DFT results

Compound	Space group	Theory	Result
NbZrSi₂	Pmmn, no. 59	r²SCAN	crystallographic density Dx 6.07 g cm⁻³; decomposition energy (negative if stable) 98 meV atom⁻¹; cohesive energy of the solid 6.13 eV/atom; Fermi-level density of states 0.48 per eV per atom
SnZnCdSbAsTe	P3m1, no. 156	r2SCAN+rVV10	crystallographic density Dx 5.72 g cm⁻³; cohesive energy of the solid 2.69 eV/atom
CrYLaO₆	C2, no. 5	r²SCAN	net magnetization 0.00 Bohr magnetons per atom
SnSrO₂	Pbca, no. 61	PET-MAD, harmonic, on a structure that the potential relaxed and DFT didn't	lowest zone-center optical phonon frequency (MLIP, imaginary shown as negative) 25 cm⁻¹; ω_max(Γ) (MLIP, no LO-TO splitting) 619 cm⁻¹; lowest phonon frequency at cell-doubling wavevectors from a machine-learning potential (negative if imaginary) 16 cm⁻¹; imaginary soft-mode frequency from an ML potential (most negative value, 0 if none) 0 cm⁻¹; highest phonon frequency from a machine-learned interatomic potential 624 cm⁻¹; average vibrational frequency calculated with a machine-learned force field 254 cm⁻¹
Al₉Mn₂	Cmcm, no. 63	r²SCAN	incompressibility 86 GPa
VSrO₃F	Pm, no. 6	r²SCAN	net magnetization 0.00 Bohr magnetons per atom
Ti₂CrO₆	P-42₁m, no. 113	r2SCAN+U	volume 10.1 A^3/atom
IrRu₃	R-3m, no. 166	r²SCAN	net magnetization 0.00 Bohr magnetons per atom